First-principles data

compound & case & functional & remark & shortest Hf–O bond [angstrom] & largest bond length d(Hf–O) [angstrom] & hafnium–oxygen bond distance to the adsorbate [angstrom] \\
\hline
amorphous HfO$_{2}$ with a surface OH density of 6.7 nm⁻² & surface Hf atom (bonded to 6 O, and to O of the adsorbate; 3.0 Å below the adsorbate-free surface's top heavy atom) beside the adsorbed product of the step O-Hf(C5H5)(NMe2)2* + H2O → O-Hf(C5H5)(NMe2)(OH)* + HNMe2 (earlier: HfCp(NMe2)3 binds at O-H and loses NMe2 as HNMe2), coverage 0.84 per nm² & r²SCAN+rVV10 & one small patch, and a learned potential made the glass; the product may have lower forms & 2.08 & 2.28 & 2.17 \\